Calculated properties

According to r²SCAN, the Ti5Si3/Si (111) interface, with segregated W has an interfacial energy per unit area (γ_int) of 0.97 J/m^2.
According to r²SCAN, the ScRe2/GaN (10-10) interface has an interfacial energy per unit area (γ_int) of 0.87 J/m^2.
At the r²SCAN level, LaPt2 on AlGaN2(0001) shows an interfacial energy per unit area (γ_int) of 1.28 J/m^2.
At the r²SCAN level, the IrGa/AlGaN2 (0001) interface shows an interfacial energy per unit area (γ_int) of 1.40 J/m^2.
According to r²SCAN, the PtGe2/GaN (0001) interface has an interfacial energy per unit area (γ_int) of 1.53 J/m^2.
At the r²SCAN level, the TaSi2/InAlAs2 (001) interface shows an interfacial energy per unit area (γ_int) of 1.54 J/m^2.
At the r²SCAN level, the Rh2Sn/Ga2AsSb (001) interface shows an interfacial energy per unit area (γ_int) of 0.07 J/m^2.
At the r²SCAN level, the IrGa/GaSb (100) interface shows an interfacial energy per unit area (γ_int) of 0.54 J/m^2.
At the r²SCAN level, the LaOs2/β-Ga2O3 (100) interface shows an interfacial energy per unit area (γ_int) of -3.44 J/m^2.
According to r²SCAN, IrO2 on GaAs(110) has an interfacial energy per unit area (γ_int) of -2.13 J/m^2.
According to r²SCAN, the Ni2Si/Si (110) interface, with segregated Sc has an interfacial energy per unit area (γ_int) of 0.61 J/m^2.
According to r²SCAN, the ScPd3/6H-SiC (0001) interface has an interfacial energy per unit area (γ_int) of 1.36 J/m^2.